Computed values

Y₂Ir₃Si₅ (space group C2/c), Zn_Si center (site 3 of 3), sublattice concentration 1/20 / optPBE-vdW (remark: doubtful: it includes the strain energy of another functional's geometry) / ΔE_sub 0.89 eV
Hf₄RhZn (space group P4/mmm), Nb_Hf center (13-fold site), sublattice concentration 1/16 / AM05 / density of states N(E) averaged over approximately EF ± 0.4 eV 0.672 states/eV per atom
In₄GaNAs₄(100) surface (space group I-4), d_slab = 18.2 Å / HSE06 / IP 5.26 eV
Heusler HfNi2Al (space group Fm-3m), (110) surface, 8.5 Å film / HSE06 / workfunction 4.00 eV
AgCuIn₂Se₄(100) surface (space group I-42m), d_slab = 14.8 Å / HSEsol / IP 6.22 eV
LaTi2Ga4 (space group I4/mmm), (101) surface, 12.7 Å film / HISS / workfunction 4.43 eV
Ni₂CuAl₄ (space group Cm) / mBEEF / computed bandgap 0.00 eV
IrSnTe₄(010) surface (space group C2/m), d_slab = 8.2 Å / PBEsol / specific surface energy 0.68 J/m²
Ga3AlAs2Sb2 (space group C2), neutral As vacancy (next to 2 Al and 2 Ga), 48-atom cell / LDA / computed E_LUMO − E_HOMO 0.000 eV
Na₃Ca₃Sb₂Bi (space group P-62m) / r2SCAN / mean atomic volume 29.4 Å³ per atom
Ca₂BiS(11-20) surface (space group R-3m), d_slab = 6.0 Å / PBEsol (remark: doubtful) / density of states N(E) averaged over approximately EF ± 0.2 eV 0.565 states/eV per atom
TaMo₂W₆ (space group Imm2) / PBEsol / mean atomic volume 15.8 Å³ per atom
ZrAgAl, thin film exposing the (001) face, film thickness ~11 Å, plane indexed on the ordered lattice, Au replacing the outermost Ag atoms / PBEsol / workfunction 4.05 eV
TiSiO₄(10-10) surface (space group P6₃mc), d_slab = 4.8 Å / r2SCAN / IP 6.45 eV
CaMgGa₂(110) surface (space group Fm-3m), d_slab = 7.3 Å / PBEsol / specific surface energy 0.78 J/m²
EuAu2Ge2 (space group Fmmm) / PBEsol / mean atomic volume 20.1 Å³ per atom